Calculated properties

With HSE06 hybrid DFT, we obtain for substitutional Mo on the In site in bixbyite indium oxide (C2 site of the In sublattice, net charge +3) a radial distance R of the 2 nearest O atoms from Mo of 1.82 Å, a Mo–O stretching force constant for the 2 nearest O neighbors of 16.8 eV/Å², a 3rd to 4th shortest Mo–O interatomic distance of 1.84 Å, a spring constant for stretching between molybdenum and the 3rd to 4th closest oxygen atoms of 15.7 eV/Å², a molybdenum–oxygen separation for the 5th to 6th closest neighbouring oxygen atoms of 2.19 Å and a bond-stretching force constant k between Mo and its 5th through 6th closest O atoms of -0.2 eV/Å².